Within HSE06-D3(BJ)//r2SCAN+rVV10 with a ωB97M-V cluster correction, the reaction O-InMe(dmp)* + NH3 → O-In(NH2)(dmp)* + CH4 (co-reactant's ligand exchange; following O-H* + InMe2(dmp) → O-InMe(dmp)* + CH4; the grafted In is bonded to one O of the surface; dmp = 3-dimethylaminopropyl) on α-cristobalite SiO₂(101) with a single-silanol surface concentration of 4.9 × 10¹⁴ cm⁻² (1.63 nm² cell) (remark: not checked against measurements) is found to have an adsorption energy before reaction (negative if bound) of -0.65 eV.

The reaction N-H* + Nb(OEt)5 → N-Nb(OEt)4* + EtOH (first ligand exchange) on β-Si₃N₄(0001) with respective NH₂ and NH surface densities of 6.0 and 6.0 nm⁻² (1.50 nm² cell) was studied in HSE06-D3(BJ)//r2SCAN+rVV10 (remark: not checked against measurements), where its adsorption energy before reaction (negative if bound) equals -1.37 eV, its reaction energy (from the separated reactants to the separated products) equals -0.32 eV, its reaction energy (from the separated reactants to the separated products, at the best site found) equals -0.40 eV, its reaction energy (from the separated reactants to the adsorbed products, before desorption) equals -0.73 eV and its desorption energy of the gaseous product equals 0.41 eV.

The etch step (*Ge)2(*GeH)GeBr + H2O(g) → (*Ge)2GeBr(OH) + *GeH2 (H2O breaking the Ge-Ge dimer bond) on (2×1) Ge(100) with one hydrogen atom chemisorbed on each atom of the surface dimers (1.28 nm² cell) was studied in HSE06-D3(BJ)//r2SCAN+rVV10 (remark: not checked against measurements), where its adsorption energy before reaction (negative if bound) equals -0.26 eV and its reaction energy (from the separated reactants to the product) equals 0.08 eV.

The etch step (*Si)(*SiH)2Si• + SF6(g) → (*Si)(*SiH)2SiF + SF5(g) (the dangling bond taking F from SF6) on H-covered Si(110) with one adatom bound to each topmost Si (1.25 nm² cell) was studied in HSE06-D3(BJ)//r2SCAN+rVV10 with a ωB97M-V cluster correction (remark: not checked against measurements), where its adsorption energy before reaction (negative if bound) equals -0.16 eV, its reaction energy (from the separated reactants to the separated products) equals -1.40 eV, its reaction energy (from the separated reactants to the adsorbed products, before desorption) equals -1.67 eV and its desorption energy of the gaseous product equals 0.26 eV.

The reaction H2O(g) → OH* + H* (dissociative adsorption) at two neighbouring top atoms (bare C and bare C) on 4H-SiC (0001̄) surface with the remaining sites H-covered (0.98 nm² cell) was studied in RPBE//r2SCAN+rVV10 (remark: not checked against measurements), where its adsorption energy before reaction (negative if bound) equals -0.09 eV and its reaction energy (from the separated reactants to the product) equals -2.36 eV.

The etch step F2(g) → 2 F (together on a further Si), with the surface's Ge-Si and Si-F parted, and Ge-F formed (the first reaction of F2 near the Ge-Si back bond of (*Si)GeF3; once the site has reacted with 2 F2) on Si0.5Ge0.5(100)-(2×1), with one F on each dimer atom (near the site: one Si atom starts bonded to Si at 2.35, Si at 2.37, Si at 2.37, Ge at 2.38 Å, 1.22 nm² cell) was studied in RPBE//r2SCAN+rVV10 (remark: not checked against measurements; one random arrangement of the alloy), where its adsorption energy before reaction (negative if bound) equals 0.16 eV and its reaction energy (from the separated reactants to the product) equals -5.84 eV.